Task: estimate the PBEsol result for the (001) surface of Co4AgSe8 (F-43m) (10.0 Å film).
Answer: surface energy per unit area 0.4 J m-2

Q: What does PET-MAD-S 1.6 (machine-learned potential) give for In_{Pd} (site 1 of 5) in MgPd₁₄Sb (P4/mmm) (site fraction 1/28)?
A: The substitution energy E_sub is -1.9 eV.

Q: What does PET-OMAD-S+D3(BJ) (machine-learned potential) give for Re₂STe₃ (P1̄) (remark: without LO-TO splitting)?
A: The highest phonon wavenumber at q = 0 (without LO–TO splitting) is 415 cm^-1.

Task: estimate the PET-OMAD-S (machine-learned potential) result for Sc₄AgIn₂Ga (R3̄m).
Answer: volume 20 Å³ per atom